Relaxed structures from a DFT study of the ligand transfer F* + SiHCl(CH3)2 → Cl* + SiHF(CH3)2, which hands Cl to a top Ga atom (originally bonded to 3 N and 3 F) on GaN(0001), with three F for every four top Ga atoms

They can include metastable forms and reference structures, such as a clean host or a free molecule. Learned potentials proposed many of the starting structures, and made any amorphous part.

A slab (ClF11Ga64H12N64), relaxed in r2SCAN+rVV10 with the first 76 atoms held:
152
Lattice="12.7081 0 0 -6.3541 11.0056 0 0 0 27.5" pbc="T T F"
H 1.577 0.924 6
H 4.777 0.924 6
H 7.931 0.924 6
H 11.131 0.924 6
H 0 3.655 6
H 6.354 3.655 6
H -1.6 6.427 6
H 1.6 6.427 6
H 4.754 6.427 6
H 7.954 6.427 6
H -3.177 9.158 6
H 3.177 9.158 6
N 1.592 0.915 7.02
N 4.763 0.915 7.02
N 7.946 0.915 7.02
N 11.117 0.915 7.02
N 0 3.672 7.02
N 3.177 3.668 6.953
N 6.354 3.672 7.02
N 9.531 3.668 6.953
N -1.585 6.418 7.02
N 1.586 6.418 7.02
N 4.769 6.418 7.02
N 7.94 6.418 7.02
N -3.177 9.175 7.02
N 0 9.171 6.953
N 3.177 9.175 7.02
N 6.354 9.171 6.953
Ga 0 1.834 7.64
Ga 6.354 1.834 7.64
Ga 3.177 1.913 7.603
Ga 9.531 1.913 7.603
Ga -1.657 4.546 7.603
Ga 1.657 4.546 7.603
Ga 4.697 4.546 7.603
Ga 8.011 4.546 7.603
Ga -3.177 7.337 7.64
Ga 3.177 7.337 7.64
Ga 0 7.416 7.603
Ga 6.354 7.416 7.603
Ga -4.834 10.049 7.603
Ga -1.52 10.049 7.603
Ga 1.52 10.049 7.603
Ga 4.834 10.049 7.603
N 0 1.834 9.559
N 3.177 1.834 9.559
N 6.354 1.834 9.559
N 9.531 1.834 9.559
N -1.589 4.586 9.559
N 1.589 4.586 9.559
N 4.766 4.586 9.559
N 7.943 4.586 9.559
N -3.177 7.337 9.559
N 0 7.337 9.559
N 3.177 7.337 9.559
N 6.354 7.337 9.559
N -4.766 10.088 9.559
N -1.589 10.088 9.559
N 1.589 10.088 9.559
N 4.766 10.088 9.559
Ga 1.589 0.917 10.197
Ga 4.766 0.917 10.197
Ga 7.943 0.917 10.197
Ga 11.12 0.917 10.197
Ga 0 3.668 10.197
Ga 3.177 3.668 10.197
Ga 6.354 3.668 10.197
Ga 9.531 3.668 10.197
Ga -1.589 6.42 10.197
Ga 1.588 6.42 10.197
Ga 4.765 6.42 10.197
Ga 7.943 6.42 10.197
Ga -3.177 9.171 10.197
Ga 0 9.171 10.197
Ga 3.177 9.171 10.197
Ga 6.354 9.171 10.197
N 1.583 0.899 12.113
N 11.119 0.918 12.129
N 0.007 3.689 12.132
N 3.154 3.651 12.118
N 6.381 3.668 12.139
N -1.617 6.411 12.142
N 1.588 6.437 12.113
N 4.751 6.394 12.107
N 6.343 9.144 12.117
N 3.178 9.165 12.124
N 4.771 0.928 12.184
N 7.95 0.924 12.166
N 9.547 3.662 12.175
N 7.947 6.431 12.151
N -3.157 9.19 12.169
N -0.005 9.196 12.159
Ga 0.015 1.841 12.724
Ga 4.749 4.554 12.74
Ga -0.017 7.335 12.723
Ga 4.772 10.077 12.748
Ga 3.141 1.833 12.808
Ga 9.548 1.826 12.831
Ga 6.366 1.853 12.832
Ga -1.571 4.583 12.826
Ga 1.605 4.613 12.77
Ga 7.963 4.601 12.812
Ga 3.19 7.327 12.758
Ga 6.317 7.311 12.774
Ga -3.185 7.36 12.823
Ga -4.796 10.075 12.771
Ga 1.611 10.087 12.792
Ga -1.577 10.109 12.869
N 0.027 1.862 14.626
N 4.72 4.49 14.624
N -0.038 7.318 14.628
N 3.065 1.823 14.734
N 1.615 4.685 14.706
N 3.212 7.317 14.676
N 6.234 7.268 14.697
N -4.875 10.047 14.679
N 4.772 10.069 14.672
N 9.596 1.795 14.829
N 6.394 1.888 14.806
N -1.52 4.571 14.821
N 8.001 4.631 14.78
N -3.189 7.39 14.787
N 1.657 10.07 14.752
N -1.528 10.124 14.947
Ga 11.259 0.862 15.261
Ga 0.141 3.639 15.282
Ga 6.33 3.785 15.346
Ga 1.603 6.524 15.291
Ga 0.112 9.089 15.322
Ga 1.52 0.842 15.442
Ga 7.962 0.904 15.404
Ga 4.706 1.08 15.417
Ga 9.572 3.664 15.413
Ga 4.701 6.251 15.411
Ga -1.597 6.44 15.356
Ga 7.861 6.52 15.369
Ga 3.244 9.101 15.351
Ga 6.308 9.071 15.402
Ga -3.282 9.276 15.43
Ga 3.15 3.676 15.484
F 1.336 8.064 16.633
F -0.13 0.338 16.66
F 4.547 2.547 16.717
F 1.33 3.02 16.691
F 6.206 5.28 16.652
F 3.351 5.38 16.659
F 7.776 8.096 16.659
F -3.511 10.808 16.715
F 7.727 0.621 17.137
F -1.451 6.755 17.094
F 9.532 3.648 17.176
Cl 4.578 8.561 17.222
